Simulation summary

monoclinic zirconia in P2₁/c, carbon-for-oxygen substitution, charge +3, spin 1/2, on the O site with 3 Zr at a mean 2.09 Å, about C1 symmetry, nucleus: Zr with 6 O at 2.06 to 2.21 Å and 1 C at 2.33 Å, 2.33 Å from the atom with the most spin by DD-PBE0 on HSE06 geometries (remark: the isotropic part lacks core polarization) → axial hyperfine parameter b of ⁹¹Zr (defined by A∥ = a + 2b) -11.6 MHz
HfZrO4 in Pc, Ga on Hf's site, polar orthorhombic phase, Hf and Zr in alternate (001) planes, charge +1, spin 1, about C1 symmetry, nucleus: Zr with 7 O at 2.02 to 2.35 Å, 2.35 Å from the atom with the most spin by HSE (remark: a lower, rearranged state exists; the isotropic part lacks core polarization) → axial hyperfine parameter b of ⁹¹Zr (defined by A∥ = a + 2b) 0.22 MHz
zircon (ZrSiO₄), zirconium vacancy, charge +1, spin 1/2, about C1 symmetry, nucleus: Zr with 8 O at 2.00 to 2.38 Å, 2.38 Å from the atom with the most spin by PBEsol on HSE06 geometries (remark: the state is in doubt; the isotropic part lacks core polarization) → axial hyperfine parameter b of ⁹¹Zr (defined by A∥ = a + 2b) 0.35 MHz